compound	case	method	remark	change in conduction band offset at the top electrode relative to the stoichiometric interface [eV]
short-circuited Ru(0001)/Pca2_1-Hf0.5Zr0.5O2(111)/Ru(0001) heterostructure	6 cation planes thick, ordered alloy, hcp Ru strained to fit the film, abrupt single-domain model, polarization counted from cubic fluorite, with Hf in place of all the outermost cations at its top interface, polarized away from the top interface	LDA on r2SCAN+rVV10 geometries	not checked against measurements	-0.07